* WC [P-6m2], Bi migration by the vacancy mechanism, on W's site, paired with a vacancy of W, rich limits set by the pure elements or spontaneous vacancies, ignoring other compounds: r2SCAN meta-GGA (remark: this method missed its lab check; diffusion in real samples may be far faster) activation energy of diffusion with equilibrium vacancies, W-rich 9.75 eV, activation energy of diffusion with equilibrium vacancies, C-rich 9.29 eV